r2SCAN ΔSCF on r2SCAN+rVV10 geometries gives a surface Ta atom (bonded to 5 N, and to C of the adsorbate; 0.5 Å below the adsorbate-free surface's top heavy atom) beside reacted CF4 (split into CF2 (on Ta) and 2 × F (on Ta)) on distorted cubic TaN(100) without adsorbates (at a coverage of 0.65/nm²) (remark: its lab check passed, but had no case like this; the thin slab distorts; the surface is metastable, as it has a lower form; the slab is probably too thin, so it may be 0.4 eV off; other products may be lower) a XPS chemical shift of Ta 4f7/2 from the substrate component of -0.57 eV, an initial-state Ta 4f7/2 chemical shift referenced to the substrate signal of -0.77 eV and a relaxation contribution to the Ta 4f7/2 chemical shift with respect to the substrate peak of 0.20 eV.